{"compound": "In₉Pd₂Rh₅La", "space_group": "Amm2, No. 38", "method": "a learned potential, quasi-harmonic to first order, on a structure that the potential relaxed and DFT didn't", "α_c (300 K, MLIP) [ppm/°C]": 11.1}
{"compound": "Rh₆LaSr₄P₆", "space_group": "Im3̄m, No. 229", "method": "PBEsol, quasi-harmonic to first order", "orientationally averaged linear TEC α at room temperature (GGA-PBEsol) [ppm/°C]": 10.4, "mean linear CTE (300–1000 K, PBEsol) [ppm/°C]": 10.9, "PBEsol Grüneisen parameter γ at room temperature": 1.69, "(∂P/∂T)_V at room temperature from PBEsol [MPa/K]": 3.58}
{"compound": "Pd₂Ca₂H₅", "space_group": "P4/mmm, No. 123", "method": "r²SCAN+rVV10", "free-carrier plasma frequency along the direction where it is highest [eV]": 5.63, "difference between the maximum and minimum plasma frequencies [eV]": 2.80}
{"compound": "RbFeSe2", "space_group": "C2/c", "method": "r²SCAN+rVV10", "m*_DOS,e [m0]": 4.58, "electron effective mass in the lightest direction [m0]": 2.16, "electron effective mass in the heaviest direction [m0]": 11.51, "vertical energy gap from the conduction band edge to the next band up [eV]": 0.13, "valence-band DOS effective mass [m0]": 1.75, "smallest principal effective mass of holes [m0]": 0.63}